First-principles data

- monoclinic Ti5Pd5Cu2 (C2/m): r2SCAN meta-GGA color coordinate L* 77, CIELAB a* 1, color parameter b* 1, C* (CIELAB color) 1
- orthorhombic C7H5IO (P212121): r2SCAN+rVV10 V_zz at the O nucleus -17.6 ×10²¹ V/m², EFG asymmetry parameter η at the O site 0.31, magnitude of e²qQ/h at the O site 10.9 MHz, position of the highest-frequency peak in the oxygen NQR spectrum 3.20 MHz, V_zz at the I nucleus 111 ×10²¹ V/m², EFG asymmetry parameter η at the I site 0.14